DFT results

* C in Fd-3m, Sn on C's site next to a vacancy of C: HSE binding energy (positive if they attract) (Fermi level at the valence band's top) 9.22 eV, binding energy (positive if they attract) (Fermi level at mid-gap) 9.53 eV, binding energy (positive if they attract) (Fermi level at the conduction band's bottom) 11.22 eV, binding energy (positive if they attract) (between neutral defects) 9.56 eV
* monoclinic ZrO2 in No. 14, Sc_Zr-F_O: HSE binding energy (positive if they attract) (Fermi level at mid-gap) 0.47 eV, binding energy (positive if they attract) (Fermi level at the conduction band's bottom) 0.33 eV, binding energy (positive if they attract) (between neutral defects) 4.96 eV
* o-HfO2 in No. 29, Ti_Hf-Mg_Hf: HSE binding energy (positive if they attract) (Mg_Hf(-2) + Ti_Hf(0) → Mg_Hf–Ti_Hf(-2)) 0.25 eV, binding energy (positive if they attract) (Mg_Hf(-2) + Ti_Hf(-1) → Mg_Hf–Ti_Hf(-3)) -0.23 eV
* hexagonal La2O3 in P-3m1, Hf on La's site next to Si on La's site: r²SCAN binding energy (positive if they attract) (Hf_La(+1) + Si_La(+1) → Hf_La–Si_La(+2)) 0.41 eV
* HfZrO4 in Pc, W on Hf's site next to a vacancy of Hf, an ordered alloy: r²SCAN (remark: some electrons of W_Hf–v_Hf(-7) may be the host's own; W_Hf–v_Hf(-7) may not be converged; W_Hf–v_Hf can rearrange into a lower defect; some electrons of W_Hf(-3) may be the host's own; v_Hf can rearrange into a lower defect; a level of W_Hf–v_Hf may be missing) binding energy (positive if they attract) (W_Hf(-3) + v_Hf(-4) → W_Hf–v_Hf(-7)) -0.96 eV
* zinc-blende GaSb in F-43m, Be on Ga's site next to a vacancy of Ga: r²SCAN binding energy (positive if they attract) (Be_Ga(-1) + v_Ga(-2) → Be_Ga–v_Ga(-3)) -0.41 eV
* wurtzite GaN, F_N-Cd_Ga: r²SCAN binding energy (positive if they attract) (Cd_Ga(-1) + F_N(+2) → Cd_Ga–F_N(+1)) 1.58 eV, binding energy (positive if they attract) (Cd_Ga(-1) + F_N(0) → Cd_Ga–F_N(-1)) 0.82 eV
* 4H-SiC, P_Si-F_C: HSE binding energy (positive if they attract) (Fermi level at the valence band's top) -1.57 eV, binding energy (positive if they attract) (Fermi level at mid-gap) 0.37 eV, binding energy (positive if they attract) (Fermi level at the conduction band's bottom) 1.83 eV, binding energy (positive if they attract) (between neutral defects) 1.95 eV
* diamond-cubic Ge, S_Ge-Bi_Ge: HSE binding energy (positive if they attract) (Fermi level at the valence band's top) 0.49 eV, binding energy (positive if they attract) (Fermi level at mid-gap) 1.16 eV, binding energy (positive if they attract) (Fermi level at the conduction band's bottom) 1.35 eV
* theta-Al2O3 in C2/m, Si on Al's site next to Si on Al's site: PBE0 binding energy (positive if they attract) (Si_Al(+1) + Si_Al(+1) → Si_Al–Si_Al(+2)) -0.41 eV, binding energy (positive if they attract) (Si_Al(-1) + Si_Al(+1) → Si_Al–Si_Al(0)) 1.41 eV, binding energy (positive if they attract) (Si_Al(-1) + Si_Al(-1) → Si_Al–Si_Al(-2)) 1.27 eV
* ZnGaInO4 in No. 10, V_Ga-Sn_In, ordered alloy: HSE (remark: the host may rearrange around v_Ga(0); v_Ga can rearrange into a lower defect) binding energy (positive if they attract) (Fermi level at mid-gap) 0.58 eV, binding energy (positive if they attract) (between neutral defects) 1.44 eV
* periclase (MgO), Na_Mg-Ga_Mg: HSE binding energy (positive if they attract) (Fermi level at the valence band's top) 0.17 eV, binding energy (positive if they attract) (Fermi level at mid-gap) 0.45 eV, binding energy (positive if they attract) (Fermi level at the conduction band's bottom) -0.29 eV, binding energy (positive if they attract) (between neutral defects) 6.08 eV
* rutile GeO2, V_O-Sb_Ge: HSE binding energy (positive if they attract) (Fermi level at the valence band's top) -1.47 eV, binding energy (positive if they attract) (Fermi level at mid-gap) -0.16 eV, binding energy (positive if they attract) (Fermi level at the conduction band's bottom) 1.35 eV, binding energy (positive if they attract) (between neutral defects) 1.35 eV
* alpha-quartz SiO2 in No. 154, B_Si-B_Si: HSE (remark: the host may rearrange around B_Si–B_Si(0)) binding energy (positive if they attract) (Fermi level at the valence band's top) 1.48 eV, binding energy (positive if they attract) (between neutral defects) 2.01 eV
* 2H-WS2, H_i-C_S: HSE binding energy (positive if they attract) (Fermi level at the valence band's top) 2.47 eV, binding energy (positive if they attract) (Fermi level at mid-gap) 3.76 eV, binding energy (positive if they attract) (Fermi level at the conduction band's bottom) 3.61 eV, binding energy (positive if they attract) (between neutral defects) 3.49 eV
* zinc-blende ZnSe in No. 216, Li_Zn-Al_Zn: HSE binding energy (positive if they attract) (Al_Zn(+1) + Li_Zn(-1) → Al_Zn–Li_Zn(0)) 0.42 eV
* anatase TiO2 in I41/amd, Mg on Ti's site next to a vacancy of O: HSE binding energy (positive if they attract) (Fermi level at mid-gap) 0.35 eV, binding energy (positive if they attract) (Fermi level at the conduction band's bottom) 0.35 eV, binding energy (positive if they attract) (between neutral defects) 5.42 eV
* zinc-blende GaAs in No. 216, O_As-B_Ga: HSE (remark: B_Ga–O_As(-3) has rearranged away from the named sites; the host may rearrange around O_As(-1)) binding energy (positive if they attract) (B_Ga(0) + O_As(-1) + 2 e⁻ → B_Ga–O_As(-3)) 1.08 eV
* zinc-blende InP, V_In-Be_In: HSE (remark: Be_In–v_In(0) can rearrange into a lower defect; the host may rearrange around Be_In–v_In(0); Be_In–v_In can rearrange into a lower defect; v_In(0) can rearrange into a lower defect; the host may rearrange around v_In(0); v_In can rearrange into a lower defect) binding energy (positive if they attract) (Be_In(-1) + v_In(0) + h⁺ → Be_In–v_In(0)) 2.03 eV
* Si-I, V_Si-Te_Si: HSE binding energy (positive if they attract) (Te_Si(+2) + v_Si(-1) → Te_Si–v_Si(+1)) 2.54 eV, binding energy (positive if they attract) (Te_Si(+1) + v_Si(-1) → Te_Si–v_Si(0)) 2.77 eV
* cubic In2O3, F_i-Si_In: HSE (remark: Si_In–F_i(0) is lower with its parts further apart; Si_In–F_i can rearrange into a lower defect; F_i can rearrange into a lower defect) binding energy (positive if they attract) (Fermi level at the conduction band's bottom) 0.57 eV, binding energy (positive if they attract) (between neutral defects) 2.19 eV
* CaF2 in Fm-3m, Y on Ca's site next to Y on Ca's site: PBE0 (remark: the host may rearrange around Y_Ca–Y_Ca(-1); the host may rearrange around Y_Ca(-1)) binding energy (positive if they attract) (Y_Ca(-1) + Y_Ca(0) → Y_Ca–Y_Ca(-1)) 1.12 eV
* hafnon (HfSiO4), Ti_Hf-B_Si: PBE0 (remark: the host may rearrange around B_Si–Ti_Hf(+2)) binding energy (positive if they attract) (B_Si(+1) + Ti_Hf(+1) → B_Si–Ti_Hf(+2)) 0.38 eV